First-principles data

Formula & Case & Functional & Remark & NQCC C_Q for ¹⁷O [MHz] \\
\hline
amorphous In-Zn-O with In:Zn = 1:1 & O atom (bonded to 3 In and 1 Zn; 3.48 Å from the defect) at an O vacancy (charge +2; the missing O was bonded to 2 In and 2 Zn; nearest metals Zn at 2.1 Å, In at 2.3 Å, In at 2.5 Å, Zn at 3.0 Å and Zn at 3.1 Å) & LAK on r2SCAN geometries & such values missed their lab check; a learned potential made the glass; the sign means little, as η is near 1 & -1.70 \\